DFT results

| formula | space group | system | functional | remark | surface energy [J/m2] |
|---|---|---|---|---|---|
| In8Sn | I4/mmm | (001) surface, 10.0 Å film | SevenNet-l3i5 (machine-learned potential) | - | 0.25 |
| ZrV$_{4}$Ru$_{5}$ | P4/mmm | (110) slab, t$_{film}$ = 4.2 Å | DFT (PBEsol) | - | 2.55 |
| Sc$_{2}$SbSe | Pnma | (001) slab, t$_{film}$ = 13.4 Å | DFT (r2SCAN) | - | 1.34 |
| Nb$_{2}$V$_{3}$Mo$_{2}$ | R$\bar{3}$m | (10$\bar{1}$1) slab, t$_{film}$ = 3.7 Å | DFT (r2SCAN) | - | 2.71 |
| ordered Ta$_{0.8}$Nb$_{0.2}$Mo | P4/mmm | (110) slab, t$_{film}$ = 9.0 Å | vdW-DF2 | doubtful: it includes the strain energy of another functional's geometry | 2.28 |
| AgCu$_{2}$Al$_{2}$ | P4/mbm | (100) slab, t$_{film}$ = 3.6 Å | EAM (force field) | - | 1.31 |
| AgBS2 | C2/c | (001) surface, 6.9 Å film | hybrid DFT (HSE06) | - | 0.25 |
| SrAuCuGe2 | I-4m2 | (100) surface, 10.9 Å film | DFT (r2SCAN) | - | 0.96 |